DFT results

- IrBrF5 (space group No. 2): DFT-r2SCAN total magnetic moment per atom 0.0 Bohr magnetons per atom
- CsSnBr3 (space group No. 161): DFT-r2SCAN total magnetic moment per atom 0.0 Bohr magnetons per atom
- Pb3HgBr6 (space group No. 11): r2SCAN+rVV10 total magnetic moment per atom 0.0 Bohr magnetons per atom
- PdInGa (space group No. 129): DFT-r2SCAN total magnetic moment per atom 0.0 Bohr magnetons per atom
- K3O(N3) (space group No. 65): r2SCANh total magnetic moment per atom 0.0 Bohr magnetons per atom
- SrCa2PN (space group No. 62): DFT-r2SCAN total magnetic moment per atom 0.0 Bohr magnetons per atom
- Ba2ScUO6 (space group No. 225): r2SCAN+U (remark: the magnetic order is undecided) total magnetic moment per atom 0.1 Bohr magnetons per atom
- LiYB4 (space group No. 65): DFT-PBE total magnetic moment per atom 0.0 Bohr magnetons per atom